Calculated properties

We ran DFT-PBE on La3Mg(111) surface (Pm-3m, cubic) and found that its surface energy is 0.73 J/m². We ran r²SCAN+rVV10 on ThPt3B(111) surface (P4mm, tetragonal) and found that its surface energy is 1.64 J/m². When RuSb2Te(-111) surface (P-1, triclinic) is calculated with r²SCAN+rVV10 (remark: may be polar), the surface energy is 1.01 J/m². When the (101) surface of PaON (P4/nmm) is calculated with DFT-r2SCAN, the surface energy is 1.14 J/m². We ran r²SCAN+rVV10 on spinel Y2CdS4(311) surface and found that its surface energy is 0.86 J/m². We ran r²SCAN+rVV10 on Sr3NPo(211) surface (Pm-3m, cubic) and found that its surface energy is 0.41 J/m². When ThRuTe(100) surface (P4/nmm, tetragonal) is calculated with r²SCAN+rVV10 (remark: perhaps lowered by a distortion), the surface energy is 0.31 J/m². We ran DFT-r2SCAN on the (101) surface of TaON (Pnma) and found that its surface energy is 1.01 J/m². When YPdGe2(103) surface (Immm, orthorhombic) is calculated with DFT-r2SCAN, the surface energy is 1.07 J/m². When BaAuGa(101) surface (Pnma, orthorhombic) is calculated with DFT-r2SCAN, the surface energy is 0.43 J/m². When La2IrAu(211) surface (Fm-3m, cubic) is calculated with r²SCAN+rVV10, the surface energy is 1.03 J/m². We ran r²SCAN+rVV10 on the (001) surface of BiCdO2Cl (C2/m) and found that its surface energy is 0.11 J/m². When the (110) surface of Mg10Pd9Au2 (I4/mmm) is calculated with DFT-r2SCAN, the surface energy is 1.13 J/m². We ran DFT-r2SCAN on the (10-14) surface of ScBe3AlC3 (R3m) (remark: may be polar) and found that its surface energy is 1.61 J/m². When the (001) surface of BaRhGa (P4/nmm) is calculated with DFT-PBE, the surface energy is 0.15 J/m². We ran DFT-r2SCAN on the (310) surface of B2 YMg (Pm-3m) and found that its surface energy is 1.11 J/m². When the (11-20) surface of KPt (P63/mmc) is calculated with DFT-PBE (remark: perhaps lowered by a distortion), the surface energy is 0.34 J/m². When LaMg2Ge2(001) surface (P4/mmm, tetragonal) is calculated with DFT-r2SCAN, the surface energy is 1.06 J/m². When LaSbS(001) surface (I4/mmm, tetragonal) is calculated with r²SCAN+rVV10, the surface energy is 0.81 J/m². When PbMg2I6(10-10) surface (P-3m1, trigonal) is calculated with r²SCAN+rVV10, the surface energy is 0.24 J/m². We ran DFT-PBE on L12 LaPd3(110) surface (Pm-3m, cubic) and found that its surface energy is 1.20 J/m². We ran r²SCAN+rVV10 on Pa3Al(110) surface (I4/mmm, tetragonal) and found that its surface energy is 2.02 J/m². When the (110) surface of Ca3SbN (Pm-3m) is calculated with r²SCAN+rVV10, the surface energy is 1.14 J/m². When YCl3(041) surface (Cmcm, orthorhombic) is calculated with r²SCAN+D4, the surface energy is 0.15 J/m². We ran DFT-r2SCAN on LuSc3N4(01-18) surface (R-3m, rhombohedral) and found that its surface energy is 1.32 J/m². We ran DFT-r2SCAN on Th2O2Te(103) surface (I4/mmm, tetragonal) and found that its surface energy is 0.64 J/m². When the (111) surface of YAuTl (F-43m) is calculated with DFT-r2SCAN, the surface energy is 0.94 J/m². We ran DFT-r2SCAN on Mg3Cu2Sb3(010) surface (Imm2, orthorhombic) and found that its surface energy is 0.73 J/m². We ran DFT-PBE on the (111) surface of Pd (Fm-3m) and found that its surface energy is 1.35 J/m². In experiments on Pd (fcc, Fm-3m), the mean surface energy is 2.1 J/m². When BaThO3(100) surface (Pnma, orthorhombic) is calculated with r²SCAN+rVV10, the surface energy is 1.15 J/m². When the (107) surface of Pt5Si2 (I4/mmm) is calculated with DFT-r2SCAN, the surface energy is 1.58 J/m². We ran DFT-r2SCAN on epsilon-HfH2(112) surface (I4/mmm, tetragonal) and found that its surface energy is 1.69 J/m².